First-principles data

| formula | symmetry | theory | energy of mixing from Cu2SiS3 and Cu2SnS3 in the Cmc21 structure [meV/atom] |
|---|---|---|---|
| Cu4SnSiS6 | Cm | PBEsol+D3 | 7.338 |